Relaxed structures from a DFT study of a Si vacancy near the interface of SiO2 on the polar faces of 4H-SiC (model 3)

They can include metastable forms and reference structures, such as a clean host or a free molecule. Learned potentials proposed many of the starting structures, and made any amorphous part.

A periodic cell (C91H8O62Si118, charge -3, net moment 1 μB), relaxed in r2SCAN:
279
Lattice="11.0972 0 0 -0.4268 11.089 0 -0.2774 0.1456 26.3739" pbc="T T T"
C 4.12 4.498 0.588
C 3.274 7.487 0.56
C 0.039 0.054 0.732
C 8.034 0.793 0.654
C 5.029 1.529 0.681
C 1.959 2.186 0.736
C 10.13 3.015 0.71
C 7.135 3.769 0.656
C 1.154 5.223 0.725
C 6.314 6.712 0.739
C 5.511 9.649 0.655
C 9.298 5.97 0.769
C 0.334 8.176 0.772
C 8.513 8.984 0.8
C 2.418 10.413 0.824
Si 3.716 2.755 1.226
Si 9.773 1.267 1.266
Si 6.738 2.032 1.297
Si 0.726 3.501 1.325
Si 8.849 4.246 1.307
Si 5.849 4.985 1.291
Si 2.865 5.743 1.251
Si 8.03 7.206 1.33
Si 5.013 7.944 1.283
Si 4.191 10.888 1.271
Si -0.105 6.459 1.353
Si 2.031 8.659 1.358
Si 10.23 9.447 1.396
Si 7.177 10.187 1.354
Si 1.627 0.546 1.608
C 3.722 2.763 3.147
C 9.731 1.278 3.182
C 6.728 2.024 3.179
C 0.747 3.501 3.211
C 8.855 4.239 3.195
C 5.859 4.982 3.174
C 2.884 5.733 3.157
C -0.097 6.461 3.231
C 8.018 7.218 3.209
C 5.009 7.943 3.174
C 2.04 8.668 3.24
C 7.167 10.166 3.219
C 4.17 10.89 3.179
C 10.178 9.428 3.265
C 1.615 0.546 3.391
Si 6.302 0.3 3.841
Si 8.44 2.512 3.83
Si 5.437 3.258 3.814
Si 2.459 4.004 3.823
Si 7.576 5.477 3.83
Si 4.583 6.218 3.824
Si 6.724 8.434 3.838
Si 3.344 1.05 3.881
Si 0.313 1.795 3.902
Si 10.566 4.738 3.855
Si 1.611 6.946 3.865
Si 9.727 7.698 3.873
Si 3.743 9.17 3.852
Si 0.768 9.889 3.939
Si 8.88 10.654 3.867
C 6.301 0.295 5.723
C 8.439 2.513 5.716
C 5.442 3.257 5.702
C 2.463 4.002 5.716
C 10.574 4.741 5.738
C 7.578 5.477 5.715
C 4.587 6.219 5.71
C 1.611 6.953 5.747
C 6.724 8.43 5.72
C 3.74 9.175 5.736
C 8.87 10.649 5.748
C 3.33 1.047 5.756
C 0.323 1.79 5.771
C 9.721 7.697 5.753
C 0.76 9.905 5.801
Si 1.613 0.556 6.415
Si 9.715 1.287 6.386
Si 6.725 2.024 6.35
Si 3.742 2.775 6.377
Si 0.761 3.516 6.393
Si 8.865 4.245 6.358
Si 5.866 4.985 6.351
Si 2.888 5.723 6.381
Si -0.094 6.466 6.394
Si 8.008 7.202 6.368
Si 5.017 7.939 6.369
Si 2.04 8.673 6.411
Si 10.145 9.417 6.417
Si 7.156 10.149 6.372
Si 4.17 10.894 6.386
C 9.719 1.281 8.245
C 6.723 2.02 8.213
C 3.734 2.772 8.241
C 8.873 4.249 8.222
C 5.863 4.986 8.219
C 8.014 7.204 8.237
C 5.015 7.939 8.236
C 7.155 10.141 8.244
C 4.159 10.89 8.249
C 1.607 0.558 8.292
C 0.765 3.514 8.264
C 2.883 5.728 8.252
C -0.09 6.476 8.268
C 2.031 8.681 8.279
C 10.145 9.421 8.293
Si 7.156 3.754 8.841
Si 10.991 0.061 8.943
Si 8.01 0.784 8.866
Si 5.005 1.534 8.885
Si 2.045 2.288 8.949
Si 10.15 3.006 8.886
Si 4.15 4.489 8.909
Si 1.182 5.239 8.933
Si 9.299 5.979 8.889
Si 6.305 6.713 8.872
Si 3.308 7.451 8.922
Si 8.441 8.916 8.927
Si 5.44 9.662 8.895
Si 2.457 10.403 8.936
Si 0.332 8.195 8.957
C 8.008 0.768 10.72
C 4.995 1.532 10.736
C 10.149 2.995 10.745
C 7.161 3.754 10.688
C 6.313 6.718 10.733
C 10.981 0.067 10.835
C 2.046 2.292 10.836
C 4.14 4.494 10.771
C 1.171 5.242 10.808
C 9.311 5.984 10.756
C 3.3 7.456 10.782
C 8.45 8.905 10.825
C 5.436 9.66 10.768
C 2.446 10.408 10.819
C 0.333 8.207 10.861
Si 6.716 2.015 11.286
Si 8.88 4.245 11.326
Si 5.859 4.983 11.313
Si 9.668 1.3 11.44
Si 8.015 7.155 11.444
Si 5.01 7.923 11.397
Si 7.148 10.143 11.392
Si 4.158 10.908 11.428
Si 1.604 0.572 11.467
Si 0.755 3.522 11.467
Si 2.869 5.722 11.519
Si -0.087 6.468 11.481
Si 2.054 8.686 11.518
Si 10.148 9.439 11.522
Si 3.76 2.793 11.556
C 6.745 1.984 13.084
C 8.897 4.264 13.136
C 5.851 4.987 13.113
C 1.593 0.592 13.332
C 9.61 1.295 13.346
C 0.536 3.476 13.292
C 2.878 5.837 13.307
C 5.04 7.89 13.256
C 7.133 10.116 13.256
C 4.159 10.873 13.319
C 3.903 2.7 13.38
C -0.081 6.491 13.372
C 8.02 7.114 13.357
C 2.055 8.722 13.457
C 10.144 9.464 13.466
Si 6.299 0.338 13.764
Si 5.603 3.277 13.845
Si 4.562 6.121 13.817
Si 6.73 8.354 13.83
Si 3.329 1.111 13.946
Si 0.243 1.785 13.896
Si 8.284 2.659 13.857
Si 7.514 5.254 13.886
Si 10.517 4.779 13.951
Si 1.663 6.929 14.021
Si 9.713 7.681 14.011
Si 3.839 9.145 13.961
Si 8.77 10.666 13.985
Si 0.806 9.992 14.061
C 7.137 3.714 15.094
O 6.415 0.537 15.391
O 4.836 5.968 15.444
O -0.001 1.637 15.494
O 10.144 4.903 15.544
H 9.687 7.677 15.491
O 6.7 8.264 15.461
O 3.237 0.975 15.599
O 4.199 9.11 15.607
O 8.433 10.653 15.626
O 1.653 7.034 15.7
O 0.99 10.181 15.72
H 7.157 3.714 16.179
Si 7.081 11.067 16.433
O 1.133 3.817 16.483
Si 5.529 8.714 16.483
Si 2.27 0.173 16.613
Si 0.491 2.4 16.833
Si 4.696 6.021 17.029
Si 10.687 4.635 17.088
Si 1.811 6.61 17.252
O 6.272 9.926 17.283
O 1.371 1.211 17.517
O 7.892 1.16 17.453
O 3.189 5.819 17.511
O 5.216 7.497 17.507
O 10.338 3.071 17.672
O 5.527 4.838 17.759
O 0.582 5.763 17.804
O 2.747 10.577 17.779
O 9.386 5.439 17.948
O 1.846 7.825 18.364
Si 7.63 1.661 18.93
O 7.069 3.17 19.023
Si 5.756 4.103 19.164
Si 9.697 6.231 19.305
O 10.52 7.666 19.425
Si 2.611 10.525 19.379
O 4.506 3.171 19.635
O 6.544 0.689 19.686
Si 0.938 8.196 19.653
O 9.005 1.539 19.781
O 1.203 9.808 19.814
O 8.237 6.653 19.931
O 3.872 9.61 19.883
O 3.111 0.918 20.074
O 6.007 5.229 20.304
O 10.448 5.197 20.36
O 5.949 7.885 20.474
Si 3.887 2.169 20.749
Si 6.845 6.553 20.7
Si 4.821 8.924 20.99
O 1.405 7.61 21.125
Si 6.303 0.595 21.288
Si 9.066 1.679 21.37
O 5.06 1.544 21.688
O 5.6 10.151 21.741
O 2.956 3.029 21.758
O 9.424 3.181 21.8
Si 10.373 4.49 21.784
O 10.156 0.671 22.008
O 7.631 1.209 21.997
O 3.87 8.1 22.008
O 2.825 5.68 22.08
Si 2.508 7.266 22.243
O 7.17 6.393 22.299
O 0.712 4.113 22.417
Si 2.309 4.238 22.599
O 9.681 5.508 22.823
O 8.743 9.646 23.242
Si 8.276 5.995 23.389
Si 9.512 11.062 23.434
O 2.052 7.594 23.815
O -0.118 11.006 24.11
O 2.701 4.189 24.196
O 8.683 7.281 24.272
Si 8.07 8.738 24.401
O 9.049 0.83 24.469
O 7.724 4.95 24.473
O 6.463 8.621 24.511
O 7.176 2.444 24.648
O 5.266 4.095 24.601
O 4.098 6.397 24.744
O 3.976 9.111 24.663
O 5.972 11.111 24.652
Si 3.184 7.726 25.018
Si 3.913 4.814 25.094
Si 7.606 1 25.178
Si 6.757 3.884 25.179
Si 5.396 9.68 25.177
Si 0.825 0.39 25.555
O 1.364 1.966 25.686
O 8.555 9.428 25.773
O 1.753 10.551 25.771
H 4.757 1.659 25.956
H 9.888 3.183 25.986
H 0.823 5.361 26
H 6.059 6.854 26.018
H 0.054 8.334 26.048
H 9.052 6.131 26.054

A periodic cell (C91H8O62Si118, charge -3, net moment 1 μB), relaxed in r2SCAN:
279
Lattice="11.0972 0 0 -0.4268 11.089 0 -0.2774 0.1456 26.3739" pbc="T T T"
C 8.026 0.81 0.648
C 4.123 4.515 0.602
C 3.273 7.502 0.561
C 5.503 9.666 0.648
C 0.032 0.075 0.72
C 5.025 1.549 0.677
C 1.953 2.209 0.728
C 10.124 3.038 0.704
C 7.131 3.785 0.662
C 1.151 5.246 0.721
C 6.311 6.731 0.737
C 9.294 5.993 0.767
C 0.329 8.198 0.764
C 8.506 9.005 0.797
C 2.412 10.433 0.813
Si 3.711 2.772 1.23
Si 9.767 1.29 1.261
Si 6.732 2.049 1.301
Si 0.721 3.523 1.321
Si 8.846 4.269 1.309
Si 5.849 5.006 1.3
Si 2.862 5.761 1.257
Si 8.026 7.228 1.331
Si 5.011 7.962 1.287
Si 4.184 10.909 1.268
Si -0.108 6.482 1.353
Si 2.026 8.681 1.353
Si 10.225 9.47 1.392
Si 7.17 10.207 1.353
Si 1.62 0.569 1.599
C 3.717 2.787 3.143
C 9.725 1.305 3.173
C 6.723 2.049 3.177
C 0.741 3.528 3.203
C 8.849 4.267 3.191
C 5.856 5.009 3.175
C 2.88 5.76 3.155
C -0.102 6.49 3.226
C 8.012 7.246 3.207
C 5.006 7.969 3.173
C 2.036 8.694 3.23
C 7.16 10.192 3.215
C 4.165 10.915 3.172
C 10.171 9.455 3.257
C 1.608 0.572 3.381
Si 6.297 0.327 3.84
Si 8.436 2.54 3.828
Si 5.433 3.285 3.814
Si 2.453 4.03 3.82
Si 7.572 5.506 3.832
Si 4.579 6.244 3.825
Si 6.72 8.463 3.841
Si 3.738 9.196 3.849
Si 3.338 1.076 3.875
Si 0.306 1.823 3.896
Si 10.559 4.768 3.851
Si 1.606 6.974 3.862
Si 9.721 7.727 3.872
Si 0.762 9.915 3.931
Si 8.874 10.683 3.864
C 6.298 0.33 5.719
C 3.324 1.078 5.745
C 8.436 2.548 5.711
C 5.439 3.289 5.697
C 2.457 4.034 5.705
C 10.564 4.777 5.728
C 7.572 5.512 5.713
C 4.584 6.25 5.707
C 1.607 6.985 5.739
C 9.713 7.732 5.75
C 6.72 8.467 5.722
C 3.736 9.204 5.728
C 8.864 10.683 5.743
C 0.314 1.822 5.761
C 0.753 9.934 5.788
Si 6.724 2.061 6.349
Si 1.605 0.585 6.4
Si 9.708 1.321 6.387
Si 3.736 2.808 6.367
Si 0.751 3.553 6.381
Si 8.857 4.281 6.359
Si 5.861 5.017 6.354
Si 2.883 5.754 6.377
Si -0.1 6.501 6.387
Si 8.001 7.237 6.372
Si 5.013 7.971 6.369
Si 2.034 8.706 6.404
Si 10.139 9.452 6.414
Si 7.153 10.19 6.377
Si 4.165 10.927 6.377
C 9.708 1.32 8.247
C 6.725 2.064 8.209
C 3.728 2.808 8.224
C 0.751 3.56 8.24
C 8.861 4.292 8.222
C 5.855 5.02 8.22
C 2.88 5.764 8.243
C 8.003 7.244 8.241
C 5.014 7.973 8.235
C 4.159 10.927 8.233
C 1.596 0.589 8.267
C -0.097 6.519 8.255
C 2.028 8.719 8.27
C 10.138 9.463 8.29
C 7.154 10.192 8.251
Si 10.984 0.106 8.943
Si 8.002 0.838 8.896
Si 5.008 1.574 8.863
Si 2.026 2.323 8.91
Si 10.14 3.047 8.881
Si 7.144 3.794 8.85
Si 4.142 4.52 8.911
Si 1.177 5.282 8.916
Si 9.296 6.022 8.885
Si 6.296 6.741 8.883
Si 3.306 7.487 8.916
Si 0.327 8.237 8.947
Si 8.434 8.96 8.927
Si 5.441 9.7 8.889
Si 2.454 10.449 8.913
C 5.014 1.563 10.699
C 10.135 3.047 10.726
C 7.144 3.8 10.703
C 10.973 0.117 10.843
C 7.996 0.839 10.776
C 2.006 2.325 10.76
C 4.128 4.512 10.777
C 1.173 5.298 10.779
C 9.313 6.035 10.752
C 6.302 6.74 10.754
C 3.301 7.5 10.776
C 8.442 8.955 10.823
C 5.446 9.697 10.757
C 2.456 10.469 10.789
C 0.333 8.261 10.851
Si 6.682 2.088 11.343
Si 8.872 4.292 11.31
Si 1.609 0.631 11.446
Si 0.755 3.573 11.446
Si 5.833 4.999 11.357
Si 8.011 7.2 11.435
Si 5.01 7.968 11.392
Si 7.147 10.195 11.405
Si 4.179 10.959 11.383
Si 9.677 1.371 11.475
Si 3.717 2.752 11.522
Si 2.869 5.752 11.505
Si -0.075 6.517 11.47
Si 2.06 8.758 11.481
Si 10.142 9.488 11.509
C 8.877 4.332 13.116
C 6.645 2.104 13.178
C 0.649 3.574 13.217
C 5.823 5.022 13.177
C 1.617 0.672 13.317
C 2.898 5.895 13.295
C 8.025 7.173 13.344
C 5.046 7.97 13.254
C 7.146 10.182 13.277
C 4.211 10.972 13.254
C 9.63 1.377 13.438
C -0.059 6.544 13.386
C 2.067 8.835 13.403
C 10.142 9.518 13.446
Si 6.317 0.407 13.79
Si 0.322 1.953 13.832
Si 10.569 4.756 13.827
Si 4.561 6.202 13.816
Si 6.74 8.411 13.833
Si 8.273 2.755 13.89
Si 7.527 5.33 13.877
Si 3.85 9.246 13.943
Si 3.385 1.127 13.961
Si 1.719 7.05 13.955
Si 9.722 7.731 13.989
Si 0.782 10.069 14.041
Si 8.789 10.726 14
Si 5.611 3.41 14.164
C 3.86 2.784 14.676
C 7.236 3.852 15.175
O 6.448 0.549 15.427
O 3.373 0.393 15.493
O 0.437 2.028 15.464
O 10.234 4.678 15.48
O 4.811 5.992 15.455
H 9.678 7.714 15.473
O 6.717 8.249 15.471
O 1.96 7.369 15.604
O 4.248 9.15 15.582
O 2.995 3.22 15.737
O 0.787 10.192 15.736
O 8.472 10.663 15.652
H 7.328 3.878 16.256
Si 1.587 2.64 16.414
Si 5.536 8.713 16.473
Si 7.112 11.054 16.451
Si 1.885 11.068 16.591
Si -0.325 4.855 16.966
Si 4.596 6.037 17.024
Si 1.843 6.865 17.114
O 0.375 6.269 17.177
O 0.82 3.757 17.326
O 6.301 9.905 17.297
O 1.85 1.348 17.372
O 3.052 5.846 17.443
O 7.935 1.133 17.501
O 5.136 7.511 17.505
O 5.363 4.849 17.82
O 2.585 10.301 17.841
O 9.594 5.075 18.099
O 1.842 7.786 18.469
Si 7.557 1.642 18.949
O 6.914 3.119 18.966
Si 5.61 4.048 19.182
Si 9.704 6.014 19.427
Si 2.52 10.389 19.439
O 10.518 7.442 19.485
O 6.531 0.614 19.697
O 4.381 3.094 19.66
Si 0.9 8.084 19.744
O 8.929 1.694 19.825
O 8.184 6.401 19.854
O 3.807 9.511 19.948
O 1.109 9.7 19.939
O 3.03 0.806 20.08
O 5.914 5.128 20.361
O 10.468 5.032 20.487
O 5.958 7.791 20.455
Si 6.809 6.431 20.698
Si 3.8 2.057 20.768
Si 4.808 8.809 21
O 1.381 7.49 21.191
Si 6.259 0.499 21.295
Si 8.986 1.682 21.426
O 4.993 1.422 21.672
O 5.593 10.045 21.733
O 2.896 2.903 21.815
Si 10.36 4.391 21.949
O 10.107 0.66 21.982
O 7.565 1.145 22.013
O 9.322 3.153 21.981
O 3.889 7.94 22.011
O 2.768 5.559 22.123
O 7.221 6.329 22.272
Si 2.504 7.153 22.293
O 0.682 3.962 22.564
Si 2.288 4.119 22.68
O 9.727 5.509 22.91
O 8.747 9.644 23.235
Si 8.29 5.988 23.42
Si 9.503 11.065 23.428
O 2.046 7.551 23.837
O -0.122 11.041 24.091
O 2.716 4.122 24.257
O 8.663 7.297 24.267
Si 8.055 8.756 24.4
O 9.03 0.833 24.451
O 7.725 4.955 24.494
O 6.45 8.636 24.493
O 7.174 2.454 24.641
O 5.271 4.102 24.603
O 3.968 9.102 24.648
O 5.956 11.121 24.642
O 4.09 6.384 24.741
Si 3.185 7.718 25.035
Si 3.922 4.806 25.122
Si 7.593 1.008 25.177
Si 6.755 3.887 25.194
Si 5.381 9.689 25.173
Si 0.818 0.413 25.548
O 1.355 1.988 25.677
O 8.538 9.449 25.766
O 1.747 10.573 25.757
H 4.752 1.681 25.952
H 9.88 3.209 25.979
H 0.821 5.389 25.996
H 6.055 6.869 26.017
H 0.048 8.356 26.04
H 9.052 6.155 26.053

A periodic cell (C91H8O62Si118, charge -2), relaxed in r2SCAN:
279
Lattice="11.0972 0 0 -0.4268 11.089 0 -0.2774 0.1456 26.3739" pbc="T T T"
C 4.122 4.494 0.601
C 3.279 7.479 0.583
C 0.043 0.044 0.734
C 8.037 0.784 0.658
C 5.031 1.517 0.688
C 1.964 2.176 0.74
C 10.134 3.004 0.713
C 7.13 3.753 0.673
C 1.159 5.213 0.733
C 6.318 6.701 0.748
C 5.515 9.64 0.667
C 9.304 5.958 0.773
C 0.339 8.163 0.778
C 8.518 8.977 0.805
C 2.419 10.401 0.828
Si 3.719 2.744 1.232
Si 9.778 1.256 1.268
Si 6.738 2.017 1.308
Si 0.731 3.49 1.328
Si 8.852 4.234 1.31
Si 5.851 4.976 1.305
Si 2.867 5.734 1.267
Si 8.037 7.195 1.332
Si 5.02 7.934 1.297
Si 4.192 10.876 1.279
Si -0.1 6.447 1.361
Si 2.033 8.65 1.373
Si 10.237 9.435 1.4
Si 7.182 10.177 1.361
Si 1.631 0.535 1.611
C 9.738 1.261 3.184
C 6.731 2.007 3.187
C 3.728 2.749 3.152
C 0.754 3.486 3.214
C 8.861 4.224 3.197
C 5.863 4.969 3.184
C 2.889 5.721 3.169
C -0.09 6.447 3.238
C 8.026 7.204 3.212
C 5.016 7.929 3.186
C 7.173 10.149 3.224
C 4.174 10.875 3.187
C 2.045 8.654 3.252
C 10.187 9.411 3.269
C 1.622 0.53 3.396
Si 6.307 0.281 3.845
Si 8.446 2.495 3.828
Si 5.441 3.243 3.82
Si 2.466 3.99 3.827
Si 7.583 5.463 3.831
Si 4.588 6.203 3.833
Si 6.733 8.416 3.843
Si 3.35 1.036 3.886
Si 0.32 1.78 3.901
Si 10.573 4.724 3.856
Si 1.616 6.932 3.875
Si 9.735 7.681 3.877
Si 3.749 9.154 3.862
Si 0.775 9.875 3.947
Si 8.888 10.634 3.865
C 6.31 0.271 5.727
C 8.447 2.492 5.713
C 5.448 3.239 5.709
C 2.473 3.987 5.72
C 10.583 4.724 5.739
C 7.586 5.458 5.715
C 4.594 6.199 5.72
C 6.734 8.403 5.727
C 3.748 9.154 5.747
C 8.879 10.62 5.744
C 3.339 1.031 5.764
C 0.331 1.772 5.771
C 1.62 6.936 5.76
C 9.732 7.675 5.76
C 0.771 9.89 5.812
Si 6.732 2.002 6.344
Si 8.872 4.227 6.348
Si 1.622 0.544 6.419
Si 9.722 1.256 6.366
Si 3.747 2.76 6.385
Si 0.772 3.5 6.385
Si 5.874 4.967 6.353
Si 2.896 5.705 6.391
Si -0.084 6.446 6.401
Si 8.021 7.177 6.374
Si 5.026 7.916 6.376
Si 2.048 8.656 6.423
Si 10.156 9.393 6.42
Si 7.166 10.121 6.367
Si 4.179 10.874 6.388
C 9.724 1.235 8.217
C 6.73 1.991 8.206
C 8.881 4.225 8.21
C 5.876 4.965 8.224
C 8.036 7.171 8.249
C 5.029 7.91 8.247
C 7.168 10.103 8.239
C 1.618 0.55 8.303
C 3.737 2.76 8.256
C 0.773 3.501 8.256
C 2.894 5.71 8.27
C -0.074 6.452 8.281
C 2.042 8.664 8.299
C 10.163 9.389 8.301
C 4.17 10.868 8.254
Si 8.015 0.745 8.841
Si 10.154 2.959 8.822
Si 7.166 3.724 8.823
Si 5.008 1.515 8.877
Si 4.167 4.477 8.92
Si 1.194 5.219 8.943
Si 9.324 5.945 8.901
Si 6.327 6.688 8.88
Si 3.323 7.432 8.936
Si 8.461 8.884 8.93
Si 5.453 9.633 8.891
Si 2.464 10.393 8.939
Si -0.519 11.119 8.931
Si 2.041 2.287 8.965
Si 0.347 8.164 8.978
C 10.136 2.909 10.643
C 8.002 0.71 10.694
C 4.99 1.519 10.724
C 7.171 3.71 10.672
C 6.353 6.69 10.746
C 4.171 4.493 10.79
C 1.19 5.22 10.832
C 9.355 5.919 10.791
C 3.319 7.442 10.806
C 8.483 8.86 10.834
C 5.45 9.626 10.764
C 2.452 10.417 10.827
C -0.523 11.114 10.825
C 2.017 2.324 10.885
C 0.359 8.167 10.901
Si 6.72 1.969 11.257
Si 8.902 4.147 11.258
Si 5.907 4.955 11.32
Si 9.658 1.222 11.382
Si 0.627 3.534 11.437
Si 5.043 7.892 11.403
Si 7.164 10.085 11.388
Si 4.18 10.891 11.407
Si 1.603 0.59 11.468
Si 2.897 5.707 11.54
Si 8.069 7.105 11.456
Si 2.08 8.698 11.524
Si 10.179 9.402 11.53
Si 3.774 2.803 11.566
Si -0.038 6.423 11.557
C 6.766 1.914 13.048
C 9.196 3.957 13.047
C 6.02 4.945 13.125
C -0.233 3.599 13.18
C 1.573 0.711 13.344
C 9.565 1.132 13.289
C 2.943 5.843 13.345
C 5.096 7.85 13.267
C 7.154 10.024 13.259
C 4.199 10.87 13.283
C 3.956 2.746 13.38
C 8.146 7.035 13.383
C 0.096 6.497 13.498
C 2.118 8.818 13.47
C 10.204 9.427 13.481
Si 6.336 0.283 13.746
Si 0.058 1.816 13.824
Si 8.319 2.5 13.804
Si 5.689 3.237 13.822
Si 4.667 6.077 13.825
Si 6.796 8.261 13.845
Si 3.398 1.147 13.899
Si 7.782 5.131 13.865
Si 1.807 7.056 14.027
Si 3.911 9.164 13.955
Si 8.783 10.556 13.976
Si 9.822 7.648 14.064
Si 0.825 10.084 14.079
Si 0.144 4.842 14.433
C 7.284 3.609 15.045
O 6.47 0.503 15.371
O -0.175 1.855 15.447
O 3.449 0.931 15.536
O 1.202 4.059 15.545
O 4.874 5.925 15.461
H 9.743 7.731 15.541
O 6.751 8.188 15.481
O 10.033 5.127 15.598
O 4.27 9.129 15.601
O 8.48 10.61 15.625
O 1.779 7.204 15.719
O 0.965 10.4 15.735
H 7.323 3.622 16.131
Si 7.13 11.046 16.422
Si 2.331 0.394 16.546
Si 0.633 2.804 16.462
Si 5.582 8.694 16.478
Si 4.691 6.021 17.034
O 1.635 1.756 17.178
Si 10.358 5.028 17.181
Si 1.846 6.727 17.251
O 6.334 9.9 17.28
O 7.919 1.153 17.442
O 10.698 3.473 17.544
O 3.165 5.837 17.513
O 5.204 7.499 17.51
O 0.555 5.866 17.634
O 5.515 4.843 17.772
O 2.597 10.778 17.826
O 9.211 5.717 18.104
O 1.844 7.859 18.441
Si 7.621 1.654 18.915
O 7.088 3.179 18.984
Si 5.782 4.118 19.171
Si 2.567 10.639 19.419
Si 9.602 6.441 19.51
O 10.503 7.796 19.46
O 6.522 0.718 19.68
O 9.014 1.552 19.746
O 4.526 3.214 19.662
Si 0.937 8.277 19.72
O 3.845 9.716 19.861
O 1.189 9.881 19.872
O 3.058 1.014 20.132
O 8.199 6.878 20.165
O 6.084 5.245 20.295
O 10.402 5.307 20.378
O 5.81 7.891 20.519
Si 3.881 2.244 20.791
Si 6.753 6.615 20.813
Si 4.747 9.009 21.004
O 1.335 7.654 21.185
Si 6.296 0.647 21.291
Si 9.088 1.683 21.343
O 5.059 1.597 21.704
O 9.491 3.182 21.733
O 5.583 10.204 21.735
O 2.954 3.123 21.776
Si 10.352 4.539 21.791
O 10.148 0.657 21.993
O 7.637 1.262 21.965
O 3.76 8.252 22.029
O 2.838 5.766 22.096
Si 2.463 7.336 22.296
O 0.706 4.24 22.415
O 7.023 6.406 22.407
Si 2.306 4.329 22.621
O 9.565 5.508 22.793
O 8.742 9.645 23.242
Si 8.196 6.005 23.436
Si 9.509 11.062 23.433
O 2.023 7.613 23.87
O -0.121 11.016 24.106
O 2.677 4.245 24.212
O 8.669 7.286 24.282
Si 8.065 8.749 24.41
O 9.037 0.836 24.452
O 7.699 4.952 24.525
O 6.459 8.628 24.512
O 5.246 4.088 24.61
O 7.164 2.441 24.651
O 3.97 9.114 24.683
O 5.966 11.111 24.658
O 4.098 6.412 24.756
Si 3.91 4.83 25.115
Si 3.18 7.734 25.057
Si 7.601 0.998 25.185
Si 6.732 3.868 25.205
Si 5.393 9.681 25.191
Si 0.829 0.382 25.558
O 1.372 1.956 25.689
O 8.555 9.437 25.778
O 1.752 10.536 25.774
H 4.759 1.644 25.963
H 9.892 3.171 25.989
H 0.832 5.354 26.008
H 6.057 6.843 26.027
H 9.067 6.118 26.059
H 0.065 8.32 26.054
